Computed values

A C atom (bonded to 3 H and C; C-C 1.51 Å) of intact adsorbed GaEt3 on bare β-Si3N4(0001) (coverage 0.67 per nm²) was studied in r2SCAN+rVV10 (remark: the surface is metastable, as it has a lower form; partly dissociated, with a bond stretched by over 18%; at best metastable, as a reacted form is lower), where its smallest bonded C–H distance equals 1.09 angstrom, its length of the longest carbon–hydrogen bond equals 1.15 angstrom and its perpendicular height above the outermost heavy atom of the adsorbate-free substrate equals 1.8 angstrom.

The C–H complex (C_P–H_i) in zinc blende InP (lowest-energy configuration for each charge state) was studied in HSE06, where its relaxation volume ΔV_rel of the 0 charge state equals -7.1 Å³, its slope of the defect formation energy versus biaxial strain in the (001) plane (tensile positive) for charge state 0 equals 28 meV/%, its minimum ∂E_form/∂ε over orientations, uniaxial tension along [110] with lateral relaxation, charge state 0 equals -3 meV/% and its strain derivative of the defect formation energy for uniaxial stress along [110] (tensile strain positive), charge state 0, maximum over defect orientations equals 32 meV/%.

Within r2SCAN+rVV10//rev-vdW-DF2, SiH3N(CH3)2 adsorbed on Si-terminated TaSi2(10-12) precovered with 7.9 CH3 per nm² (1.53 nm² cell) (remark: the same calculation in rev-vdW-DF2 missed its lab check on clean surfaces; the surface itself rearranges; an adsorbed state may be short-lived; it may split as it lands; the layer has a lower arrangement that the search missed; it binds differently on the clean surface) is found to have a change in E_ads with respect to the pristine surface (positive = less strongly bound) of 1.33 eV.

An O atom (bonded to 1 In and 2 Ga; 1.81 Å from the defect) at an O vacancy (charge 0; the missing O was bonded to 3 Ga; nearest metals Ga at 2.2 Å, Ga at 2.3 Å, Ga at 2.3 Å, Zn at 2.8 Å and Ga at 3.1 Å) in a-InGaZnO (In:Ga:Zn = 1:4:1) was studied in r²SCAN (remark: such values missed their lab check; a learned potential made the glass; includes a lasting rearrangement of the glass; the sign means little, as η is near 1), where its electric quadrupole coupling constant C_Q of the O-17 nucleus equals -4.46 MHz and its asymmetry parameter η of the electric field gradient tensor equals 0.98.